With PBE+D3(BJ), we obtain for a sheet of In2GaSe4 (P3m1) (1 layer) an average nearest-neighbor distance ⟨d_NN⟩ of 2.580 Å, an out-of-plane distance between the outermost atoms of 10.33 Å and an a-axis length of 4.077 Å.

With PBEsol, we obtain for NiSnSb2 (11-20) (#160) (6.3 Å film) an average nearest-neighbor distance ⟨d_NN⟩ of 2.586 Å, an extent of the slab's atomic coordinates along the surface normal of 4.818 Å and a closest atom–atom distance of 2.440 Å.

Calculations on AuCuSn2 (010) (#44) (10.7 Å film) with PBE yield an average nearest-neighbor distance ⟨d_NN⟩ of 2.678 Å, an extent of the slab's atomic coordinates along the surface normal of 10.37 Å and a closest atom–atom distance of 2.520 Å.

Calculations on the (001) surface of MnP-type PdSi (Pnma) (18.3 Å film) with PBEsol yield an average nearest-neighbor distance ⟨d_NN⟩ of 2.421 Å, an extent of the slab's atomic coordinates along the surface normal of 17.06 Å and a closest atom–atom distance of 2.401 Å.

Calculations on TiTaNbC3 (110) (#107) (6.7 Å film) with PBE yield an average nearest-neighbor distance ⟨d_NN⟩ of 2.138 Å, an extent of the slab's atomic coordinates along the surface normal of 4.582 Å and a closest atom–atom distance of 2.081 Å.

Calculations on tetragonal BaZn2As2 (101) (7.8 Å film) with PBEsol yield an average nearest-neighbor distance ⟨d_NN⟩ of 2.635 Å, an extent of the slab's atomic coordinates along the surface normal of 6.752 Å and a closest atom–atom distance of 2.408 Å.

Calculations on a two-dimensional (2D) nanosheet of Ga2TeSe with PBEsol yield an average nearest-neighbor distance ⟨d_NN⟩ of 2.504 Å, an out-of-plane distance between the outermost atoms of 5.125 Å, an a-axis length of 6.753 Å, an average distance from Se to its 3 nearest neighbors of 2.482 Å and an average distance from Te to its 3 nearest neighbors of 2.653 Å.

Calculations on LiMg2Sn (010) (#8) (8.3 Å film) with LDA yield an average nearest-neighbor distance ⟨d_NN⟩ of 2.867 Å, an extent of the slab's atomic coordinates along the surface normal of 8.247 Å and a closest atom–atom distance of 2.561 Å.

With rev-vdW-DF2, we obtain for a sheet of 1T-TiSSe (P3m1) (4 layers) an average nearest-neighbor distance ⟨d_NN⟩ of 2.461 Å, an out-of-plane distance between the outermost atoms of 20.66 Å and an average interlayer spacing of 5.896 Å.

With PBEsol, we obtain for Cd2PI (11-20) (#160) (6.5 Å film) an average nearest-neighbor distance ⟨d_NN⟩ of 2.545 Å, an extent of the slab's atomic coordinates along the surface normal of 4.849 Å and a closest atom–atom distance of 2.423 Å.

With PBEsol, we obtain for a film, in (001) orientation, of VNi2 (about 8 Å thick, with Ag for the outermost Ni) an average nearest-neighbor distance ⟨d_NN⟩ of 2.457 Å, an out-of-plane distance between the outermost atoms of 7.130 Å and a distance from a substituted site to the nearest host atom in the film of 2.773 Å.

With r2SCAN, we obtain for the (11-20) surface of HfSe (P-6m2) (5.2 Å film) an average nearest-neighbor distance ⟨d_NN⟩ of 2.694 Å, an extent of the slab's atomic coordinates along the surface normal of 4.055 Å and a closest atom–atom distance of 2.675 Å.

Calculations on SnSi3CGe3 (010) (#8) (5.8 Å film) with PBEsol yield an average nearest-neighbor distance ⟨d_NN⟩ of 2.186 Å, an extent of the slab's atomic coordinates along the surface normal of 4.686 Å and a closest atom–atom distance of 1.790 Å.

With PBEsol, we obtain for gamma''-NbNi3 (100) (#139) (5.4 Å film) an average nearest-neighbor distance ⟨d_NN⟩ of 2.474 Å, an extent of the slab's atomic coordinates along the surface normal of 3.618 Å and a closest atom–atom distance of 2.449 Å.

Calculations on the (100) surface of NaLiAsPN4 (I-4) (7.4 Å film) with PBEsol yield an average nearest-neighbor distance ⟨d_NN⟩ of 1.805 Å, an extent of the slab's atomic coordinates along the surface normal of 6.661 Å and a closest atom–atom distance of 1.598 Å.

Calculations on CoTi (110) (#221) (16.6 Å film) with PBEsol yield an average nearest-neighbor distance ⟨d_NN⟩ of 2.495 Å, an extent of the slab's atomic coordinates along the surface normal of 14.66 Å and a closest atom–atom distance of 2.346 Å.

Calculations on the (110) surface of TiTaRe2 (Fm-3m) (8.9 Å film) with PBE yield an average nearest-neighbor distance ⟨d_NN⟩ of 2.683 Å, an extent of the slab's atomic coordinates along the surface normal of 6.656 Å and a closest atom–atom distance of 2.664 Å.

With PBEsol, we obtain for nickel disilicide (110) (#225) (7.6 Å film) an average nearest-neighbor distance ⟨d_NN⟩ of 2.309 Å, an extent of the slab's atomic coordinates along the surface normal of 5.696 Å and a closest atom–atom distance of 2.269 Å.

With PBEsol, we obtain for a (10-11) film of AlB2 (about 12 Å thick, with Mn for the outermost Al) an average nearest-neighbor distance ⟨d_NN⟩ of 1.898 Å, an out-of-plane distance between the outermost atoms of 10.51 Å and a distance from a substituted site to the nearest host atom in the film of 2.200 Å.

Calculations on cubic calcium fluoride (111) (9.2 Å film) with LDA yield an average nearest-neighbor distance ⟨d_NN⟩ of 2.294 Å, an extent of the slab's atomic coordinates along the surface normal of 7.678 Å and a closest atom–atom distance of 2.289 Å.

Calculations on Ni2GeSi (010) (#11) (8.4 Å film) with PBEsol yield an average nearest-neighbor distance ⟨d_NN⟩ of 2.263 Å, an extent of the slab's atomic coordinates along the surface normal of 6.909 Å and a closest atom–atom distance of 2.224 Å.

Calculations on CoNiCu (11-20) (#156) (3.7 Å film) with PBEsol yield an average nearest-neighbor distance ⟨d_NN⟩ of 2.336 Å, an extent of the slab's atomic coordinates along the surface normal of 2.451 Å and a closest atom–atom distance of 2.169 Å.

Calculations on ScAlN2 (11-20) (#156) (8.3 Å film) with r2SCAN yield an average nearest-neighbor distance ⟨d_NN⟩ of 1.901 Å, an extent of the slab's atomic coordinates along the surface normal of 6.916 Å and a closest atom–atom distance of 1.806 Å.

Calculations on a two-dimensional (2D) nanosheet of yttrium monochloride (#166) (3 layers) with r2SCAN+D3(BJ) yield an average nearest-neighbor distance ⟨d_NN⟩ of 2.764 Å, an out-of-plane distance between the outermost atoms of 24.99 Å and an average interlayer spacing of 9.333 Å.